DFT results

* aqueous conversion of [Sr(NH2OH)(H2O)7]²⁺ (dodecahedral, singlet, ligand bound by 1 amine N, protonated at O on N) to [Sr(NH2OH)(H2O)6]²⁺ (capped octahedral, singlet, ligand bound by 1 amine N, protonated at O on N), balanced by liquid water; ligand, in any protonation state: hydroxylamine: r2SCAN-D4/SMD//B3LYP-D4 with no outer waters (remark: not checked against measurements) standard Gibbs energy change (ΔG°, 25 °C) 19.0 kJ/mol
* aqueous conversion of [Ni(H2NSO3)(H2O)5]⁺ (octahedral, triplet, ligand bound by 1 amide N) to [Ni(H2NSO3)(H2O)4]⁺ (octahedral, triplet, ligand bound by 1 amide N and 1 sulfuryl O), balanced by liquid water; ligand, in any protonation state: sulfamate: LC-ωPBE-D3(BJ)/SMD//B3LYP-D4 with no outer waters (remark: not checked against measurements; a structure keeps a stray imaginary mode) standard Gibbs energy change (ΔG°, 25 °C) 15.6 kJ/mol
* aqueous conversion of [Ti(C3H2O4)(OH)3(H2O)]⁻ (distorted octahedral, singlet, ligand bound by 2 carboxyl O) to [TiO(C3H2O4)(OH)(H2O)]⁻ (square pyramidal, singlet, ligand bound by 2 carboxyl O), balanced by liquid water; ligand, in any protonation state: malonate: PBE0-D3(BJ)/SMD//B3LYP-D4 with no outer waters (remark: not checked against measurements) standard Gibbs energy change (ΔG°, 25 °C) 0.4 kJ/mol
* aqueous conversion of [Ru(HO2)(OH)(H2O)4]²⁺ (octahedral, triplet, ligand bound by 1 O, protonated at O) to [Ru(HO2)(OH)(H2O)4]²⁺ (octahedral, singlet, ligand bound by 1 O, protonated at O), ligand, in any protonation state: peroxide: ωB97M-V/SMD//B3LYP-D4 with 12 explicit outer waters and a learned potential's vibrations (remark: not checked against measurements; unsure by about 10 kJ/mol) standard Gibbs energy change (ΔG°, 25 °C) 22.0 kJ/mol
* conversion of singlet distorted octahedral [Sc(OH)<sub>3</sub>(H<sub>2</sub>O)<sub>3</sub>] to singlet trigonal bipyramidal [Sc(OH)<sub>3</sub>(H<sub>2</sub>O)<sub>2</sub>] in aqueous solution, balanced by liquid water: LC-ωPBE-D3(BJ)/SMD//B3LYP-D4 with no outer waters (remark: not checked against measurements) standard Gibbs energy change (ΔG°, 25 °C) 8.0 kJ/mol
* aqueous conversion of [Zn(C2H2O2S)(H2O)4] (octahedral, singlet, ligand bound by 1 carboxyl O and 1 thiol S) to [Zn(C2H2O2S)(H2O)2] (tetrahedral, singlet, ligand bound by 1 carboxyl O and 1 thiol S), balanced by liquid water; ligand, in any protonation state: thioglycolate: PBE0-D3(BJ)/SMD//B3LYP-D4 with no outer waters (remark: not checked against measurements) standard Gibbs energy change (ΔG°, 25 °C) -14.9 kJ/mol
* the aqueous conversion of [Hg(C3H4N2)(OH)(H2O)]⁺ (T-shaped, singlet, ligand bound by 1 ring N, protonated at ring N) to [Hg(C3H4N2)(OH)]⁺ (linear, singlet, ligand bound by 1 ring N, protonated at ring N), balanced by liquid water; ligand, in any protonation state: pyrazole: ωB97M-V/SMD//B3LYP-D4 with no outer waters (remark: not checked against measurements) standard Gibbs energy change (ΔG°, 25 °C) -3.5 kJ/mol
* aqueous conversion of [Hf(C2H2O3)(OH)2(H2O)3] (pentagonal bipyramidal, singlet, ligand bound by 1 alcohol O and 1 carboxyl O) to [Hf(C2H2O3)(OH)2(H2O)2] (octahedral, singlet, ligand bound by 1 alcohol O and 1 carboxyl O), balanced by liquid water; ligand, in any protonation state: glycolate: ωB97M-V/SMD//B3LYP-D4 with 12 explicit outer waters and a learned potential's vibrations (remark: not checked against measurements; unsure by about 10 kJ/mol) standard Gibbs energy change (ΔG°, 25 °C) 4.0 kJ/mol
* aqueous conversion of [Zr(NH3)(OH)2(H2O)5]²⁺ (dodecahedral, singlet) to [Zr(NH3)(OH)2(H2O)3]²⁺ (octahedral, singlet), balanced by liquid water: LC-ωPBE-D3(BJ)/SMD//B3LYP-D4 with no outer waters (remark: not checked against measurements) standard Gibbs energy change (ΔG°, 25 °C) -28.4 kJ/mol
* the aqueous conversion of [Cu(C2H3O3)(H2O)4]⁺ (octahedral, doublet, ligand bound by 1 alcohol OH and 1 carboxyl O, protonated at coordinated alcohol O) to [Cu(C2H3O3)(H2O)3]⁺ (square pyramidal, doublet, ligand bound by 1 alcohol OH and 1 carboxyl O, protonated at coordinated alcohol O), balanced by liquid water; ligand, in any protonation state: glycolate: LC-ωPBE-D3(BJ)/SMD//B3LYP-D4 with no outer waters (remark: not checked against measurements) standard Gibbs energy change (ΔG°, 25 °C) -5.7 kJ/mol
* the aqueous conversion of [Ru(C2H3O2)2(H2O)4]⁺ (octahedral, doublet, ligand bound by 2 carboxyl O) to [Ru(C2H3O2)2(H2O)3]⁺ (octahedral, doublet, ligand bound by 3 carboxyl O), balanced by liquid water; ligand, in any protonation state: acetate: LC-ωPBE-D3(BJ)/SMD//B3LYP-D4 with no outer waters (remark: not checked against measurements) standard Gibbs energy change (ΔG°, 25 °C) 10.3 kJ/mol
* aqueous conversion of [ZrF(H2O)7]³⁺ (dodecahedral, singlet) to [ZrF(H2O)6]³⁺ (capped octahedral, singlet), balanced by liquid water: ωB97M-V/SMD//B3LYP-D4 with no outer waters (remark: not checked against measurements) standard Gibbs energy change (ΔG°, 25 °C) 9.4 kJ/mol
* aqueous conversion of [Cu(CO3)(H2O)4] (distorted octahedral, doublet, ligand bound by 2 O) to [Cu(CO3)(H2O)2] (square planar, doublet, ligand bound by 2 O), balanced by liquid water; ligand, in any protonation state: carbonate: ωB97M-V/SMD//B3LYP-D4 with no outer waters (remark: not checked against measurements) standard Gibbs energy change (ΔG°, 25 °C) 1.1 kJ/mol
* aqueous conversion of [Hf(C2H5O2)(OH)3(H2O)] (distorted octahedral, singlet, ligand bound by 1 alcohol O and 1 alcohol OH, protonated at coordinated alcohol O) to [Hf(C2H6O2)(OH)4(H2O)] (octahedral, singlet, ligand bound by 1 alcohol OH, protonated at alcohol O and coordinated alcohol O), balanced by liquid water; ligand, in any protonation state: ethylene glycol: r2SCAN-D4/SMD//B3LYP-D4 with no outer waters (remark: not checked against measurements) standard Gibbs energy change (ΔG°, 25 °C) 10.6 kJ/mol
* aqueous conversion of [MgF(OH)(H2O)4] (distorted octahedral, singlet) to [MgF(OH)(H2O)2] (tetrahedral, singlet), balanced by liquid water: PBE0-D3(BJ)/SMD//B3LYP-D4 with no outer waters (remark: not checked against measurements) standard Gibbs energy change (ΔG°, 25 °C) -6.8 kJ/mol
* the aqueous conversion of [TeO2F2(OH)2]²⁻ (octahedral, singlet) to [TeO3F2]²⁻ (trigonal bipyramidal, singlet), balanced by liquid water: PBE0-D3(BJ)/SMD//B3LYP-D4 with no outer waters (remark: not checked against measurements) standard Gibbs energy change (ΔG°, 25 °C) -3.0 kJ/mol